Calculated properties

r²SCAN run on AlGa4Ag3Sr2 [P-4m2] finished: ε_2 at 3 eV excluding the intraband (Drude) term = 9.1, ε_2 at 5 eV excluding the intraband (Drude) term = 4.5
r²SCAN run on AlGa3Ag [Pmma] finished: ε_2 at 3 eV excluding the intraband (Drude) term = 11, ε_2 at 5 eV excluding the intraband (Drude) term = 3.3
r²SCAN run on IrBaGe2 [Cmcm] finished: ε_2 at 0.5 eV excluding the intraband (Drude) term = 50, ε_2 at 0.75 eV excluding the intraband (Drude) term = 29, ε_2 at 1 eV excluding the intraband (Drude) term = 22, ε_2 at 1.25 eV excluding the intraband (Drude) term = 17, ε_2 at 1.5 eV excluding the intraband (Drude) term = 13, ε_2 at 2 eV excluding the intraband (Drude) term = 11
r²SCAN run on PdYb2Ge6 [Amm2] finished: ε_2 at 3 eV excluding the intraband (Drude) term = 13, ε_2 at 5 eV excluding the intraband (Drude) term = 8.2
r²SCAN+rVV10 run on Pd3La3Te4 [I-43d] finished: ε_2 at 0.5 eV excluding the intraband (Drude) term = 10, ε_2 at 0.75 eV excluding the intraband (Drude) term = 8.5, ε_2 at 1 eV excluding the intraband (Drude) term = 6.0, ε_2 at 1.25 eV excluding the intraband (Drude) term = 2.9, ε_2 at 1.5 eV excluding the intraband (Drude) term = 2.5, ε_2 at 2 eV excluding the intraband (Drude) term = 15
r²SCAN+rVV10 run on EuSrTe2 [R-3m] finished: ε_2 at 3 eV excluding the intraband (Drude) term = 3.6, ε_2 at 5 eV excluding the intraband (Drude) term = 7.3
r²SCAN run on AgSmSi [P-62m] finished: ε_2 at 0.5 eV excluding the intraband (Drude) term = 21, ε_2 at 0.75 eV excluding the intraband (Drude) term = 16, ε_2 at 1 eV excluding the intraband (Drude) term = 20, ε_2 at 1.25 eV excluding the intraband (Drude) term = 23, ε_2 at 1.5 eV excluding the intraband (Drude) term = 21, ε_2 at 2 eV excluding the intraband (Drude) term = 18
r²SCAN run on GaInHf4C2 [P-6m2] finished: ε_2 at 0.5 eV excluding the intraband (Drude) term = 22, ε_2 at 0.75 eV excluding the intraband (Drude) term = 22, ε_2 at 1 eV excluding the intraband (Drude) term = 21, ε_2 at 1.25 eV excluding the intraband (Drude) term = 17, ε_2 at 1.5 eV excluding the intraband (Drude) term = 17, ε_2 at 2 eV excluding the intraband (Drude) term = 19